barium iron tantalate (Ba₂FeTaO₆) (P4/mmm)
functional: LAK
remark: not the ground state
magnetic moment: 0.48 μ_B/atom

Ti3MoRuCo (P4mm)
functional: GGA-PBEsol
magnetic moment: 0.04 μ_B/atom

CsNiFeF₆ (Imma)
functional: PBE+U
magnetic moment: 0.00 μ_B/atom

RuFe₆ (C2/m), uniaxial strain ε = +3% along [010]
functional: r2SCAN meta-GGA
magnetic moment: 2.35 μ_B/atom

MnRuGa₂ (P4/mmm)
functional: GGA-PBEsol
magnetic moment: 0.64 μ_B/atom

HfTa₂Fe (P4/mmm)
functional: GGA-PBE
magnetic moment: 0.14 μ_B/atom

rocksalt chromium nitride (Fm3̄m)
functional: r2SCAN meta-GGA
remark: not the ground state
magnetic moment: 1.46 μ_B/atom

Ru₃Ga (P6₃/mmc)
functional: GGA-PBE
magnetic moment: 0.19 μ_B/atom

VTaO₄ (Cmmm), (100) plane strained biaxially by +1%
functional: GGA-PBE
magnetic moment: 0.33 μ_B/atom

beta-MnO2 (P42/mnm), -1.5% biaxial strain in the (100) plane
functional: GGA-PBEsol
magnetic moment: 0.00 μ_B/atom

Cr3Si (Fm-3m), +1% biaxial strain in the (110) plane
functional: MS2
remark: doubtful
magnetic moment: 0.50 μ_B/atom

HfZrVNb₂N₅ (Imm2)
functional: GGA-PBE
magnetic moment: 0.10 μ_B/atom

TiBiMn2O6 (R3)
functional: r2SCAN meta-GGA
magnetic moment: 0.10 μ_B/atom

K2CoFeF7 (Imma)
functional: r2SCAN meta-GGA
magnetic moment: 0.18 μ_B/atom

VPt₂S₆ (C2/m)
functional: r2SCAN+rVV10
magnetic moment: 0.13 μ_B/atom

LiFeC₂O₆ (R32)
functional: SCAN
magnetic moment: 0.50 μ_B/atom

CsLuMn2O6 (P-6m2), at 3 GPa
functional: SCAN
magnetic moment: 0.60 μ_B/atom

Ag2Mn2B2O7 (P-31c)
functional: r2SCAN meta-GGA
magnetic moment: 0.61 μ_B/atom

Fe₄PtNi₃ (I4/mmm), same cell size and shape as Fe₄CoNi₃
functional: GGA-PBEsol
magnetic moment: 1.51 μ_B/atom

rhodochrosite (manganese carbonate) (R3̄c)
functional: LDA+U
magnetic moment: 0.00 μ_B/atom

TiCr₂Ge₆ (C222)
functional: GGA-PBE
magnetic moment: 0.22 μ_B/atom

Pb2MnCdO4 (P4/mmm)
functional: LAK
magnetic moment: 0.00 μ_B/atom

Ni₂PtPd (C2/m), -3% biaxial strain parallel to (001), zero out-of-plane strain
functional: WC
magnetic moment: 0.49 μ_B/atom

L10 NiPt
functional: r2SCAN meta-GGA
magnetic moment: 0.63 μ_B/atom
experimental value: NiPt (disordered, Fm-3m): saturation moment per atom 0.25 μB (disordered, vibrating sample magnetometer)

PdNi₆ (Immm), (010) plane strained biaxially by +1.6%
functional: GGA-PBE
magnetic moment: 0.61 μ_B/atom

GdCu₄Ga₈ (Fmmm)
functional: PBE+U
magnetic moment: 0.00 μ_B/atom

TiVO4 (Pnc2), -1% uniaxial strain along [001]
functional: GGA-PBEsol
magnetic moment: 0.17 μ_B/atom

CdMnO2 (P3m1)
functional: GGA-PBEsol
magnetic moment: 1.23 μ_B/atom

SrLaFe2O6 (R32)
functional: PBEsol+U
magnetic moment: 0.90 μ_B/atom

AgLiMnS₂ (I4̄m2), same cell size and shape as AgLiZnS₂
functional: GGA-PBEsol
magnetic moment: 0.93 μ_B/atom

MnNbAs₂ (P3̄m1)
functional: GGA-PBEsol
magnetic moment: 0.77 μ_B/atom

CaFeOS (Pmmm)
functional: GGA-PBE
magnetic moment: 0.79 μ_B/atom